First-principles data

Compound & Case & Theory & Remark & Fermi level, counted upwards from the conduction band minimum, at which the ion takes two electrons and parts into a neutral O vacancy and a distant ion (charge +1) [eV] \\
\hline
Cl on O's site in amorphous InGaZnO4 (cooled at 3 K/ps) & at an O site originally bonded to Ga at 1.88 Å, Zn at 2.02 Å, Zn at 2.10 Å, In at 2.29 Å & HSE06 (relaxed in HSE06) & a learned potential made the glass; not checked against measurements; one site in one model; includes a lasting rearrangement of the glass & 0.59 \\